Calculated properties

r²SCAN predicts that Co4Ni5 in I4/mmm has a formation enthalpy of 0.00 eV/atom. r²SCAN predicts that RuY₆S₄ in Cmcm has a mean atoms-in-molecules (AIM) basin volume for Y of 17.0 Å^3, a mean atoms-in-molecules (AIM) basin volume for Ru of 40.2 Å^3 and a mean atoms-in-molecules (AIM) basin volume for S of 26.9 Å^3. r²SCAN predicts that Mg2IrAl3 in R-3m has a NN Ir–Al separation of 2.57 Å and a NN Mg–Al separation of 2.97 Å. r²SCAN predicts that RuYLa in P6̄2m has a NN Y–Ru separation of 2.91 Å and a NN La–Ru separation of 3.19 Å. r²SCAN gives Ho2SiO4Se in Pbcm (remark: 4f levels left out) an energy above the hull (EAH) of 0.0 meV per atom and a D_calc of 7.54 g/cm3. When Ho2SiO4Se (phase not stated) is measured, the density is 7.399 g/cm³ (X-ray density). r²SCAN gives ZnCrY₂As₂O₂ in P4̄m2 a bulk modulus of 85 GPa. r2SCAN+rVV10 predicts that C₉H₇Mo₂N₇O₆ in P1̄ has a m_e*[010] of 1.2 m₀. r²SCAN predicts that LaSc4Pd5 in P4/mmm has a DOS at the Fermi level of 0.52 per eV per atom.